| Formula | Space group | System | Theory | Remark | Result |
|---|---|---|---|---|---|
| pair of neutral V and Ge atoms in vacuum | - | lowest-lying state found, central collision (b = 0), energy in the centre-of-mass frame | scalar-relativistic CCSD(T) | not checked against measurements | apsis of the collision at 3000 eV 0.374 Å |
| Y3Cu4Si4 | Immm | r2SCAN-relaxed structure, a < b < c | hybrid DFT (HSE06) | - | ballistic conductance per unit area across the (111) plane 0.288 ×10¹⁵ S/m² |
| S substituting for Ni at the Σ5 (310)[001] symmetric tilt grain boundary in CsCl-type NiAl | - | substituting on the most open Ni site, one solute atom per 0.78 nm² | DFT (r2SCAN) | not checked against measurements; the solute relaxes over 1 Å off that site | solute segregation energy, referenced to a substitutional site in bulk NiAl (negative values favour segregation) -1.78 eV |
| a-GaF3 | - | reaction GaCl2* + F* + SiCl4(g) → GaCl3* + SiFCl3(g) at a top Ga atom (originally bonded to 5 F), 1.39 nm^2 surface supercell | r²SCAN+rVV10 | not checked against measurements; a state may be metastable; one site of one small amorphous model | ΔE_rxn for the ligand-uptake step -0.49 eV |
| single Cu adatom on α-cristobalite SiO2(101) with 4.9 Si-CH3 per nm² | - | unreacted on the surface | HSE06+D3(BJ)//r²SCAN+rVV10 | the same calculation in r2SCAN+rVV10 missed its lab check | energy released on adsorbing a free atom from vacuum (positive if exothermic) 0.24 eV |
| HF-modified H-Si(111) (originally one H on each top Si, 0.9 HF/nm² added) | - | recoil ejection of SiF from the surface, one run with SiF recoiling as a unit at an initial 9.024 eV along the outward normal, bound to the surface by 3 Si–Si bonds, its Si starting 1.63 Å below the uppermost atom, 1.15 nm² supercell at 0 K | r²SCAN molecular dynamics | - | height gain of the SiF after 121.26 fs 3.50 Å |
| amorphous indium gallium zinc oxide with an atomic ratio of In:Ga:Zn = 5:1:6 | - | O atom (neighbours In at 2.02 Å (which has 5 O), In at 2.19 Å (6 O), In at 2.20 Å (7 O); 2.93 Å from the defect) at an O vacancy (charge +2; the missing O was bonded to 1 In and 3 Zn; nearest metals Zn at 1.8 Å, Zn at 2.4 Å, Zn at 2.5 Å, Zn at 2.9 Å and In at 3.2 Å) | HSE06 ΔSCF on r²SCAN geometries | not checked against measurements; a learned potential made the glass; without the cell's charged background, about 0.2 eV higher per unit of positive charge | O 1s core-level binding energy shift relative to the O average in the defect-free film -0.91 eV |
| SiHMe3 adsorbed on hydroxylated monoclinic HfO2(-111), with 2.3 terminal OH, 2.3 bridging OH and 2.3 H2O per nm² | - | coverage 0.76 × 10¹⁴ cm⁻², molecular state | r²SCAN+rVV10 | not checked against measurements | adsorption energy, defined as E(adsorbate/surface) − E(surface) − E(free adsorbate) -0.69 eV |
| one Y atom on free-standing monolayer 1H-TaS2 with one S vacancy in the upper face | - | - | rev-vdW-DF2 | not checked against measurements | activation energy for passing through the sheet from above, starting from the landing site 3.38 eV; through-sheet diffusion barrier from below, starting at the landing site 3.28 eV |
| In-Ga-O in the amorphous phase (In:Ga at. ratio 1:2) | - | O atom (bonded to 2 In and 1 Ga at 1.89 to 2.10 Å), quenched structure 2, no defects | HSE06 on r²SCAN geometries | such values missed their lab check; a learned potential made the glass | ¹⁷O quadrupole coupling constant (C_Q) 5.30 MHz |
| a-InGaZnO4 | - | O atom (bonded to 2 In and 1 Ga; 2.90 Å from the defect) at interstitial H (charge -1; as H on metal; nearest metals In at 1.8 Å, In at 2.0 Å, Ga at 3.0 Å, Ga at 3.0 Å and In at 3.1 Å) | LAK on r²SCAN geometries | such values missed their lab check; a learned potential made the glass; usually not the lowest form at this charge; includes a lasting rearrangement of the glass | ¹⁷O quadrupole coupling constant (C_Q) 4.60 MHz |
| CH3(a) → CH2(a) + H(a) on the Rh(211) facet | - | - | RPBE//rev-vdW-DF2 | - | activation energy from the adsorbed reactant 0.42 eV |
| Al(CH3)3I* dissociation into Al(CH3)2I* and CH3* on Mo(110) | - | - | r²SCAN+rVV10//rev-vdW-DF2 | the same calculation in rev-vdW-DF2 missed its lab check; an adsorbate has partly split; a pose with a barely broken bond is lower; a reactant or product has no intact minimum; further bonds break past the saddle | activation energy from the adsorbed reactant 0.41 eV |
| 3C-SiC | F-43m | Na on C's site, charge +3, Na relaxed off the site, no free-carrier scattering | HSE06 (partly with r²SCAN force constants) + T-matrix and Boltzmann transport | the same calculation in r2SCAN missed its lab check on dopants that give free carriers; the defect's scattering is probably a little low; rough, as it's largely extrapolated to long waves; from a small supercell, whose images affect the defect strongly; rough, as an atom is too loosely held to be harmonic | κ_L at room temperature with 1 × 10²¹ defects/cm³ 24.0 W/(m·K) |
| amorphous Al2O3 with 7.2 OH/nm² | - | reaction O-H* + Mo(PhEt)2 → O-Mo(PhEt)(PhEt·H)* (Mo(PhEt)2 = bis(ethylbenzene)molybdenum) at a full inhibitor layer of acetylacetone (enol) (bound by Hacac + OH* → C5H7O2* + H2O; 3.6 per nm²), less one molecule per cell,, simulation cell cross-section 1.11 nm² | optB88-vdW//r²SCAN+rVV10 | not checked against measurements; a lower path may exist; an unconfirmed saddle; crowded by its periodic images; one patch of a glass that a learned potential made; the slab has a lower form | reaction barrier from the adsorbed state 3.04 eV |
| rhombohedral aluminum trifluoride | - | lithium in an interstitial position | DD-RSH-CAM | a lower state may be missing; a further charge may be stable; this method missed its lab check | highest stable charge state 1 e; lower end of the stable charge-state range 0.00 e |
| Cl-passivated Si0.75Ge0.25(001)-(2×1) strained to the Si lattice constant (−1.0%) | - | reaction H(g) + Cl* → HCl(g) (abstraction by a radical) at a surface Si atom, periodic surface cell, 2.36 nm² | r²SCAN+rVV10 | this method missed its lab check on barriers; one random arrangement of the alloy | energy barrier measured from the adsorbed state 0.25 eV; E_TS − E(separated reactants) 0.18 eV; barrier for the back reaction of the adsorbed products 0.81 eV; overall barrier height, largest energy difference between any state and a later, higher one, counting desorption 0.26 eV |
| CdI2-type hafnium disulphide | - | carbon in an interstitial position, under the most favourable growth conditions for the dopant, Δμ_C = 0 eV relative to the elemental phase | r²SCAN+rVV10 with HSE06 band edges | a lower state may be missing; not checked against measurements | charge-state -2 formation energy (E_F at the VB maximum) 5.95 eV; formation energy with the Fermi level at midgap 3.91 eV |
| pristine monoclinic ZrO2(-111) | - | F atom (in C4F4; bonded to C; F-C 1.30 Å) of reacted hexafluorobutadiene (split into C4F4 (on O and Zr) and 2 × F (on Zr)), 0.75 nm⁻² coverage | r²SCAN+rVV10 | other products may be lower | height along the surface normal, measured from the adsorbate-free slab's topmost heavy atom 2.4 Å |
| 2H-molybdenum(IV) selenide | - | gallium-on-molybdenum substitution | r²SCAN+rVV10 with HSE06 band edges | such peaks were too low in GaN; this method missed its lab check on levels | PL peak position for radiative electron capture by the 0 charge state 0.77 eV |
| wurtzite cadmium(II) sulfide | P63mc | tin-on-cadmium substitution, atoms exchanged with reservoirs of the pure elements | hybrid DFT (HSE06) | not checked against measurements | formation energy with the Fermi level at midgap 0.98 eV; equilibrium charge state for a mid-gap Fermi level 2 e; charge-state +2 formation energy (E_F at the VB maximum) -1.25 eV; charge-state +1 formation energy (E_F at the VB maximum) 0.20 eV; charge-state 0 formation energy (E_F at the VB maximum) 1.73 eV |
| amorphous In-Ga-Zn oxide (In:Ga:Zn = 2:1:2) | - | O atom (bonded to 1 In, 1 Ga and 2 Zn; 3.85 Å from the defect) at interstitial H (charge -1; as a hydroxyl; nearest metals Zn at 2.6 Å, In at 2.7 Å, In at 2.7 Å, In at 2.8 Å and Zn at 3.0 Å) | DFT (r2SCAN) | not checked against measurements; a learned potential made the glass; metals trap two of the electrons, and in HSE06 such forms are almost never as stable as charge +1; includes a lasting rearrangement of the glass; without the cell's charged background, about 0.2 eV higher per unit of positive charge; with the core hole its sign may differ | O 1s XPS binding energy shift (initial-state approximation) referenced to the mean of all O sites in the defect-free film 0.41 eV; initial-state O 1s core-level shift (CLS) from the same atom's binding energy in the pristine structure 0.03 eV |
| atomic H adsorbed on bare CoSi2(111), ending in a Si-Co-Si trilayer | - | adsorbate density 0.91 nm^-2 | r²SCAN+rVV10 | not checked against measurements | adsorption energy, defined as E(adsorbate/surface) − E(surface) − E(free adsorbate) -2.95 eV; adsorption energy with respect to 1/2 H2(g) -0.61 eV |
| third intermediate in the aqueous cleavage of the B-N bond of B(OH)2-NHSiH3 (a cluster model of SiBN) by F⁻ | - | 3 further explicit waters, etchant at 1 mol/L, associative path; at this point: adduct | ωB97M-V/SMD//B3LYP-D4 | - | B-N WBO (bond to leaving group) 0.52; central B atomic charge (IAO) 0.88 e; intrinsic atomic orbital (IAO) charge of the departing nitrogen -0.86 e; Wiberg bond order (WBO) of the new boron–fluorine bond 0.67 |
| a-Ga2O3 | - | O atom (bonded to 4 Ga; 3.69 Å from the defect) at interstitial H (charge -1; as H on metal; nearest metals Ga at 1.5 Å, Ga at 2.9 Å, Ga at 2.9 Å, Ga at 3.0 Å and Ga at 3.3 Å) | DFT (r2SCAN) | such values missed their lab check; a learned potential made the glass; usually not the lowest form at this charge | ¹⁷O quadrupole coupling constant (C_Q) -4.52 MHz; EFG asymmetry parameter η 0.41 |
| amorphous indium gallium zinc oxide with an atomic ratio of In:Ga:Zn = 4:1:1 | - | In atom (bonded to 6 O; 3.78 Å from the defect) at interstitial H (charge +1; as a hydroxyl; nearest metals Zn at 2.5 Å, In at 2.6 Å, Ga at 2.6 Å, In at 2.7 Å and In at 3.0 Å) | HSE06 on r²SCAN geometries | such values missed their lab check, which had only other elements; a learned potential made the glass | ¹¹⁵In NQCC (C_Q) -272 MHz |
| intralayer interstitial Te in free-standing monolayer MoTe2 (2H phase) | - | - | dielectric-dependent range-separated hybrid r²SCAN | a charge is only barely stable; such values missed their lab check | (+2/+1) thermodynamic transition level above the valence band edge 0.09 eV; (+2/+1) thermodynamic transition level below the conduction band edge 1.82 eV; vacuum-referenced (+2/+1) charge transition level -5.31 eV |
| Ru (ruthenium metal) | P63/mmc | (0001) cleavage with F occupying interstitial sites on the fracture plane, 1 F per 4 primitive in-plane unit cells (planar density 3.95 × 10¹⁴ cm⁻²), electrically neutral cell, fracture plane between layers initially 2.13 Å apart | DFT (r2SCAN) | - | decohesion energy without relaxation at a separation of 0.25 Å beyond the equilibrium interplanar spacing 0.338 J m-2; decohesion energy without relaxation at a separation of 0.45 Å beyond the equilibrium interplanar spacing 0.855 J m-2; decohesion energy without relaxation at a separation of 0.65 Å beyond the equilibrium interplanar spacing 1.351 J m-2; decohesion energy without relaxation at a separation of 0.9 Å beyond the equilibrium interplanar spacing 1.886 J m-2; decohesion energy without relaxation at a separation of 1.4 Å beyond the equilibrium interplanar spacing 2.661 J m-2; decohesion energy without relaxation at a separation of 2.2 Å beyond the equilibrium interplanar spacing 3.237 J m-2 |
| gas-phase reaction Al(OiPr)3 → Al(OiPr)2 + OiPr | - | - | ωB97M-V//PBE0-D3(BJ) | not checked against measurements | bond-breaking enthalpy at 298 K 494.5 kJ/mol; Gibbs free energy change of the reaction at 298 K and 1 bar 431 kJ/mol; Gibbs free energy change of the reaction at 500 K and 1 bar 385 kJ/mol; Gibbs free energy change of the reaction at 700 K and 1 bar 339 kJ/mol |
| silicon dangling bond with two N neighbors and one O neighbor, near the interface between Si(001) and Si4O5N2 | - | 1.9 Å into the amorphous Si4O5N2 from interface 1, total charge 0, reaction: Si-H + H′2 → Si-H′ + HH′ | RPBE | one path at one site in one model; not checked against measurements | E(initial) w.r.t. isolated passivated site (q = 0) + gas-phase H2 0.19 eV; TS energy vs. isolated neutral passivated site + H2(g) 2.90 eV; FS energy vs. lone neutral passivated center and H2(g) 0.12 eV |
| HfO2 in the polar orthorhombic Pca2_1 structure with La replacing 3.12% and Sc replacing 3.12% of the cations, charge-balanced by vacancies on 1.56% of the O sites | - | zero pressure, one Hf30LaScO63 SQS | hybrid DFT (HSE06) | not checked against measurements | mean electronic dielectric constant 4.40 |
| iPr-amd adsorbed on Si-terminated NiSi2(111) | - | iPr-amd: N,N'-diisopropylacetamidinate | RPBE//rev-vdW-DF2 | the same calculation in rev-vdW-DF2 missed its lab check | formation energy w.r.t. CH4(g) + NH3(g) + H2(g) 8.53 eV |